DFT results

Si4GeC3 [P-43m] by PBEsol → density of states within about 0.4 eV of the Fermi level 0.126 states/eV per atom, energy of mixing from SiC and SiGe in the F-43m structure 396.4 meV/atom